According to r2SCAN meta-GGA, NiMg4Ca9 [P63/mmc, #194] has a total magnetic moment per atom of 0.00 μB/atom.

At the r²SCAN+rVV10 level, La2Te [I4/mmm, #139] (anion: Te) shows a ΔE_rxn for hydrolytic decomposition yielding H2Te of 0.14 eV per H₂O.

At the an optimally tuned hybrid (PBE-based, with a spin-orbit correction) level, ordered MgTe0.8S0.2 [I-4m2, #119] shows a computed energy difference ΔEg between the smallest direct and fundamental band gaps using the optimally tuned (OT) hybrid of 0.00 eV.

According to r²SCAN+U, murdochite-type Ni6MnO8 [Fm-3m] has a frequency of the lowest Γ-point optical mode of 155 cm⁻¹.